{"compound": "amorphous Ga-Zn oxide (Ga:Zn = 2:1)", "system": "Zn atom (with a share of the trapped electrons; neighbours O at 1.99, 2.03 and 2.10 Å; nearest metal Ga at 2.46 Å; 1.85 Å from the defect) at an O vacancy with one H 2.2 Å away (charge -1; as H on metal; the missing O was bonded to 2 Ga and 1 Zn; the metals nearest to the vacant site are Ga at 1.2 Å, Zn at 1.9 Å, Ga at 2.4 Å, Ga at 2.7 Å and Zn at 3.1 Å)", "method": "DFT-r2SCAN", "remark": "a learned potential made the glass; metals trap two of the electrons", "gain of s electrons in the atom's sphere (relative to the same atom without the defect)": 0.07}